First-principles data

crystal	space group	method	formation energy from the elements [eV atom⁻¹]
LiSb₃O₄F₂	Amm2, no. 38	PBEsol	-1.67